Simulation summary

optPBE-vdW gives BaSrAu₂AsP (C222₁) (remark: doubtful: it includes the strain energy of another functional's geometry) a ΔH_mix relative to BaSrAu₂P₂ (I4̄m2) and BaSrAu₂As₂ (I4̄m2) of 2.851 meV/atom.